DFT results

At the r2SCAN level, Ca4MnN8Ta3 (space group R-3m) shows a mean Bader basin volume (Ca) of 11.2 Å³, a mean Bader basin volume (Mn) of 9.6 Å³, a mean Bader basin volume (Ta) of 10.4 Å³ and a mean Bader basin volume (N) of 13.5 Å³.